DFT results

orthorhombic hafnium(IV) oxide [Pca21], substitutional Ta on the Hf site neighboring substitutional Sc on the Hf site, charge -1, spin 1/2, about C1 symmetry, nucleus: Sc with 7 O at 2.12 to 2.34 Å, part of the defect, 3.67 Å from the atom with the most spin by HSE06 (remark: the electron may be partly the host's own) => Voronoi spin population of the atom 0.001 electrons, d-projected spin magnetization within the atom's PAW sphere 0.001 electrons